Relaxed structures from a DFT study of an ordered alloy with Mn on 1 of 8 Ga sites in GaAs (F-43m); neutral Ga7MnAs8 cell of symmetry F-43m, in shear on (111) along [11-2]

They can include metastable forms, forms that only their symmetry keeps from distorting, and reference structures, such as a clean host or a free molecule. Many lattices were held, and may come from another functional.

The crystal with its guest (Ga7MnAs8, net moment 4 μB), relaxed in RPBE with its shear strain held at 21% and its other strains free:
{"group": "Cm", "cell": {"a": 13.492, "b": 8.455, "c": 8.96, "beta": 130.9}, "sites": [["As", "2a", 0.3773, 0, 0.6263], ["As", "2a", 0.3777, 0, 0.1299], ["As", "2a", 0.3831, 0.5, 0.6281], ["As", "2a", 0.3836, 0.5, 0.1391], ["As", "4b", 0.1192, 0.2479, 0.12], ["As", "4b", 0.1309, 0.2509, 0.6313], ["Ga", "2a", 0.0006, 0, 0.5001], ["Ga", "2a", 0.4975, 0, 0.9971], ["Ga", "2a", 0.4997, 0, 0.4995], ["Ga", "4b", 0.2481, 0.2505, 0.0002], ["Ga", "4b", 0.2483, 0.251, 0.4952], ["Mn", "2a", 0.4874, 0.5, 0.9866]]}

The crystal with its guest (Ga7MnAs8, net moment 4 μB), relaxed in RPBE with its shear strain held at 24.5% and its other strains free:
{"group": "Cm", "cell": {"a": 13.419, "b": 8.499, "c": 9.086, "beta": 132.06}, "sites": [["As", "2a", 0.3782, 0, 0.6266], ["As", "2a", 0.3787, 0, 0.1308], ["As", "2a", 0.384, 0.5, 0.6282], ["As", "2a", 0.3844, 0.5, 0.1407], ["As", "4b", 0.118, 0.2473, 0.1186], ["As", "4b", 0.1326, 0.251, 0.6331], ["Ga", "2a", 0.0012, 0, 0.5008], ["Ga", "2a", 0.4971, 0, 0.9965], ["Ga", "2a", 0.4999, 0, 0.4995], ["Ga", "4b", 0.2478, 0.2509, 0.4941], ["Ga", "4b", 0.2478, 0.2505, 0.0008], ["Mn", "2a", 0.4841, 0.5, 0.9836]]}

The crystal with its guest (Ga7MnAs8, net moment 4 μB), relaxed in RPBE with its shear strain held at 28% and its other strains free:
{"group": "Cm", "cell": {"a": 13.361, "b": 8.527, "c": 9.215, "beta": 133.24}, "sites": [["As", "2a", 0.3795, 0, 0.6273], ["As", "2a", 0.38, 0, 0.1326], ["As", "2a", 0.385, 0.5, 0.628], ["As", "2a", 0.3853, 0.5, 0.1426], ["As", "4b", 0.1165, 0.2463, 0.1169], ["As", "4b", 0.1353, 0.2513, 0.6356], ["Ga", "2a", 0.0002, 0.5, 0.5002], ["Ga", "2a", 0.0023, 0, 0.5021], ["Ga", "2a", 0.4965, 0, 0.9962], ["Ga", "4b", 0.247, 0.2506, 0.4921], ["Ga", "4b", 0.2472, 0.2503, 0.0016], ["Mn", "2a", 0.4791, 0.5, 0.9788]]}

The crystal with its guest (Ga7MnAs8, net moment 4 μB), relaxed in RPBE with its shear strain held at 35% and its other strains free:
{"group": "Cm", "cell": {"a": 13.255, "b": 8.542, "c": 9.288, "beta": 134.34}, "sites": [["As", "2a", 0.2385, 0.5, 0.8523], ["As", "2a", 0.2452, 0, 0.8604], ["As", "2a", 0.2547, 0.5, 0.3704], ["As", "2a", 0.2611, 0, 0.375], ["As", "4b", 0.4999, 0.2527, 0.3528], ["As", "4b", 0.4999, 0.259, 0.8899], ["Ga", "2a", 0, 0, 0.4971], ["Ga", "2a", 0.0003, 0.5, 0.0055], ["Ga", "2a", 0.4999, 0, 0.4908], ["Ga", "4b", 0.2396, 0.249, 0.9944], ["Ga", "4b", 0.2607, 0.2508, 0.5157], ["Mn", "2a", 0.4999, 0.5, 0.0429]]}

The crystal with its guest (Ga7MnAs8, net moment 3.9 μB), relaxed in RPBE with its shear strain held at 38.5% and its other strains free:
{"group": "Cm", "cell": {"a": 13.205, "b": 8.401, "c": 9.101, "beta": 133.14}, "sites": [["As", "2a", 0.2295, 0.5, 0.8417], ["As", "2a", 0.24, 0, 0.8478], ["As", "2a", 0.259, 0.5, 0.3706], ["As", "2a", 0.2698, 0, 0.3821], ["As", "4b", 0.0002, 0.2291, 0.9042], ["As", "4b", 0.4989, 0.2603, 0.3269], ["Ga", "2a", 0.0004, 0.5, 0.4735], ["Ga", "2a", 0.0012, 0.5, 0.0096], ["Ga", "2a", 0.4992, 0.5, 0.4903], ["Ga", "4b", 0.2273, 0.2464, 0.9844], ["Ga", "4b", 0.2743, 0.2522, 0.5327], ["Mn", "2a", 0.4996, 0.5, 0.0878]]}

The crystal with its guest (Ga7MnAs8, net moment 4 μB), relaxed in RPBE with its shear strain held at 31.5% and its other strains free:
{"group": "Cm", "cell": {"a": 13.319, "b": 8.546, "c": 9.347, "beta": 134.45}, "sites": [["As", "2a", 0.3812, 0, 0.6281], ["As", "2a", 0.3821, 0, 0.1354], ["As", "2a", 0.3858, 0.5, 0.6271], ["As", "2a", 0.3858, 0.5, 0.1446], ["As", "4b", 0.114, 0.2444, 0.1141], ["As", "4b", 0.1396, 0.2517, 0.6398], ["Ga", "2a", 0.0012, 0.5, 0.5013], ["Ga", "2a", 0.0047, 0, 0.5046], ["Ga", "2a", 0.4958, 0, 0.9954], ["Ga", "4b", 0.2462, 0.2502, 0.4893], ["Ga", "4b", 0.2465, 0.2498, 0.0032], ["Mn", "2a", 0.4708, 0.5, 0.9708]]}
